Calculated properties

compound & space group & theory & result \\
\hline
Zr2FeCo2NiSi4 & P-4m2 & DFT (r2SCAN) & shear modulus 105.8 GPa; Young's modulus 266 GPa \\
MnHAsO4 & P21/m & r²SCAN+U & net moment 0.00 μB/atom \\